DFT results

At the transition-state theory on ωB97M-V//r2SCAN+rVV10 with a CCSD(T) cluster correction level, the reaction PH3(g) + H* → PH2* + H2(g) (exchange with a surface group; the two bonds swap partners) at a surface Si atom on H-covered Si(110) (1.25 nm² cell) (remark: not checked against measurements) shows a log₁₀ of the rate of crossing the barrier from the gas, per free site, in s⁻¹, at p = 1 Torr and T = 400 °C of -15.0, a log₁₀ of the rate of crossing the barrier from the gas, per free site, in s⁻¹, at p = 1 Torr and T = 600 °C of -10.8, a log₁₀ of the rate of crossing the barrier from the gas, per free site, in s⁻¹, at p = 1 Torr and T = 800 °C of -8.1 and a log₁₀ of the rate of crossing the barrier from the gas, per free site, in s⁻¹, at p = 1 Torr and T = 1000 °C of -6.2.
According to transition-state theory on HSE06-D3(BJ)//r2SCAN+rVV10 with a ωB97M-V cluster correction, the etch step (*O)3HfF + H2O(g) → (*O)2HfF(OH)···*OH (H2O adding across the Hf-O back bond; Hf in place of the reacting Si atom) on α-cristobalite SiO2(101) with 4.9 single silanols per nm² (1.63 nm² cell) (remark: r2SCAN+rVV10 missed its lab check on barriers) has a base-10 logarithm of the reaction rate in s⁻¹ per unoccupied site, starting from the gaseous reactant at 1 Torr and 250 °C of 4.1, a base-10 logarithm of the reaction rate in s⁻¹ per unoccupied site, starting from the gaseous reactant at 1 Torr and 600 °C of 3.4, a log10 of the elementary-step rate constant in s⁻¹ from the adsorbed state at T = 25 °C of -0.9, a log10 of the elementary-step rate constant in s⁻¹ from the adsorbed state at T = 250 °C of 5.1 and a log10 of the elementary-step rate constant in s⁻¹ from the adsorbed state at T = 600 °C of 8.4.